Computed values

## monoclinic BaMgB2O5 (P2_1/c)
r2SCAN shifted to the HSE06 gap results
589 nm index of refraction with vibration direction approximately normal to (100): 1.64
n (E ∥ b, λ = 589 nm): 1.70
refractive index n for 589 nm light polarised at 4° to the c axis: 1.70

## monoclinic BiCdO2I (P2_1/m)
r2SCAN+rVV10 shifted to the HSE06 gap results
n (E ∥ b, λ = 589 nm): 2.34
refractive index n for 589 nm light polarised at 49° to the c axis: 2.39
real part of the refractive index at 589 nm with the electric field 40° off the a axis: 2.48

## monoclinic KLiCuF6 (C2/m)
r2SCAN shifted to the HSE06 gap results
refractive index at 589 nm nearly normal to the ab plane: 0.64
n (E ∥ b, λ = 589 nm): 2.10
real part of the refractive index at 589 nm with the electric field 5° off the a axis: 2.26

## Li2AgPuCl6 (R3)
r2SCAN shifted to the HSE06 gap results
n⊥c (λ = 589 nm): 1.77
refractive index for 589 nm light polarised parallel to the c-axis: 1.76

## C18H30N4S2 (P-1)
r2SCAN+rVV10 shifted to the HSE06 gap results
refractive index at 589 nm for light polarized at 26° to b: 1.57
refractive index n for 589 nm light polarised at 29° to the c axis: 1.75
real part of the refractive index at 589 nm with the electric field 31° off the a axis: 1.79

## trigonal SnGeSiO6 (P312)
r2SCAN shifted to the HSE06 gap results
n⊥c (λ = 589 nm): 1.92
refractive index for 589 nm light polarised parallel to the c-axis: 1.89

## rhombohedral CuAs2Cl (R3m)
r2SCAN+rVV10 shifted to the HSE06 gap results
n⊥c (λ = 589 nm): 4.62
refractive index for 589 nm light polarised parallel to the c-axis: 3.54

## PmRhH6 (R-3m)
r2SCAN shifted to the HSE06 gap results
n⊥c (λ = 589 nm): 2.79
refractive index for 589 nm light polarised parallel to the c-axis: 2.91

## monoclinic Li2Cr(PO4)2 (Cc)
r2SCAN+U shifted to the HSE06 gap results
refractive index n for 589 nm light polarised at 40° to the c axis: 1.81
real part of the refractive index at 589 nm with the electric field 31° off the a axis: 2.17
n (E ∥ b, λ = 589 nm): 2.33

## orthorhombic RbK2NpO5 (Immm)
r2SCAN shifted to the HSE06 gap results
refractive index na at 589 nm: 1.88
n (E ∥ b, λ = 589 nm): 1.88
refractive index for 589 nm light polarised parallel to the c-axis: 1.90

## Ba2YInSe5 (Cmc21)
r2SCAN+rVV10 shifted to the HSE06 gap results
refractive index na at 589 nm: 2.75
n (E ∥ b, λ = 589 nm): 2.67
refractive index for 589 nm light polarised parallel to the c-axis: 2.73

## tetragonal Cs2AuI4 (P4/mmm)
r2SCAN+rVV10 shifted to the HSE06 gap results
n⊥c (λ = 589 nm): 2.10
refractive index for 589 nm light polarised parallel to the c-axis: 1.78

## monoclinic MgInF3 (C2/m)
r2SCAN+rVV10 shifted to the HSE06 gap results
refractive index n for 589 nm light polarised at 36° to the c axis: 1.76
real part of the refractive index at 589 nm with the electric field 51° off the a axis: 2.20
n (E ∥ b, λ = 589 nm): 2.34

## rhombohedral Zn2FeCr3O8 (R-3m)
r2SCAN+U shifted to the HSE06 gap results
n⊥c (λ = 589 nm): 2.17
refractive index for 589 nm light polarised parallel to the c-axis: 2.18

## Zn3BeTe4 (I-42m)
r2SCAN+rVV10 shifted to the HSE06 gap results
n⊥c (λ = 589 nm): 2.93
refractive index for 589 nm light polarised parallel to the c-axis: 2.92

## monoclinic C28H24N2O2S (C2)
r2SCAN+rVV10 shifted to the HSE06 gap results
refractive index n for 589 nm light polarised at 50° to the c axis: 1.80
n (E ∥ b, λ = 589 nm): 1.82
real part of the refractive index at 589 nm with the electric field 17° off the a axis: 1.88

## Na3CeSb2Te6 (C2/m)
r2SCAN+rVV10 shifted to the HSE06 gap results
refractive index along c* at a wavelength of 589 nm: 3.25
n (E ∥ b, λ = 589 nm): 3.80
refractive index na at 589 nm: 3.82

## triclinic Rb2Li2GeO4 (P-1)
r2SCAN shifted to the HSE06 gap results
principal refractive index at 589 nm approximately along b*: 1.65
real part of the refractive index at 589 nm with the electric field 7° off the a axis: 1.67
refractive index n for 589 nm light polarised at 13° to the c axis: 1.68

## rhombohedral RbTlI2 (R-3m)
r2SCAN shifted to the HSE06 gap with spin–orbit coupling results
n⊥c (λ = 589 nm): 2.13
refractive index for 589 nm light polarised parallel to the c-axis: 2.09

## monoclinic CsRbSiTe2S (C2/m)
r2SCAN+rVV10 shifted to the HSE06 gap results
n (E ∥ b, λ = 589 nm): 2.02
refractive index n for 589 nm light polarised at 57° to the c axis: 2.20
real part of the refractive index at 589 nm with the electric field 22° off the a axis: 2.36

## Cu2FeAsO6 (P1)
r2SCAN+U shifted to the HSE06 gap results
refractive index at 589 nm for light polarized at 12° to b: 2.41
refractive index n for 589 nm light polarised at 55° to the c axis: 2.46
real part of the refractive index at 589 nm with the electric field 34° off the a axis: 2.71

## triclinic ZnFeSn2O6 (P1)
r2SCAN+U shifted to the HSE06 gap results
refractive index at 589 nm nearly normal to the ab plane: 2.05
refractive index at 589 nm for light polarized at 11° to b: 2.10
real part of the refractive index at 589 nm with the electric field 20° off the a axis: 2.10

## SiH2Cl2 (Fdd2)
r2SCAN+rVV10 shifted to the HSE06 gap results
refractive index na at 589 nm: 1.69
n (E ∥ b, λ = 589 nm): 1.57
refractive index for 589 nm light polarised parallel to the c-axis: 1.64

## trigonal Ba3Bi2 (P-3m1)
r2SCAN shifted to the HSE06 gap with spin–orbit coupling results
n⊥c (λ = 589 nm): 3.43
refractive index for 589 nm light polarised parallel to the c-axis: 3.34